Q: What does r2SCAN meta-GGA give for Pt3Sc4Sn (R-3m)?
A: The scandium 3d occupation number per atom is 1.8, the barycentre of the filled part of the Sc 3d band referenced to the Fermi energy is -2.76 eV, the platinum 5d occupation number per atom is 9.0, the barycentre of the filled part of the Pt 5d band referenced to the Fermi energy is -3.74 eV, the tin 5s occupation number per atom is 1.4 and the barycentre of the filled part of the Sn 5s band referenced to the Fermi energy is -8.22 eV.

Task: estimate the r2SCAN+rVV10 result for CoGaLa2Sb (P4/mmm).
Answer: gallium 4s occupation number per atom 1.3, barycentre of the filled part of the Ga 4s band referenced to the Fermi energy -6.49 eV, gallium 4p occupation number per atom 1.9, barycentre of the filled part of the Ga 4p band referenced to the Fermi energy -2.48 eV, antimony 5s occupation number per atom 1.6 and barycentre of the filled part of the Sb 5s band referenced to the Fermi energy -9.10 eV